DFT results

With DFT (PBE), we obtain for NiAuMgZn [P4/mmm] (periodic 1/1 multilayer) a density of states within about 0.4 eV of the Fermi energy of 0.439 states/eV per atom.
With PET-OMat-S (machine-learned potential), we obtain for Ta4CN2 [I-4m2] a ΔEf of -0.86 eV per atom.